1. In5 Sr6 Zn1 in Cmmm: r2SCAN unscreened plasma energy of free electrons 4.63 eV, least unscreened plasma energy over polarisations 3.92 eV, lowest plasmon 10.05 eV, plasmonic quality −ε1/ε2 at 633 nm 0.62, sunlight absorbed by an opaque piece 34 %, daylight through a 10 nm film 35 %
2. O1 Rb5 Tl3 in Cmcm: r2SCAN + SOC r2SCAN gap with the coupling 0.28 eV